Simulation summary

a-MgSiO3, reaction Si-O + HF → Si-F + H-O of one molecule with one Si-O bond, at one 1.65 Å bond picked for a low transition state, with the attacked Si bonded to 4 O, and the leaving O to 1 Si and 2 Mg at angles of 93° and 113° to the bond; PBE0-D3(BJ) on r²SCAN+rVV10 geometries (remark: a learned potential made the glass; the molecule splits at another bond first); calculated zone-centre energy gap of the cell at the product geometry 6.48 eV
OH adsorbed on the clean TiN(100) surface, coverage 0.86 per nm², intact; RPBE (remark: the same calculation in r2SCAN+rVV10 missed its lab check); adsorbate binding energy Eb (more negative = stronger binding) -3.61 eV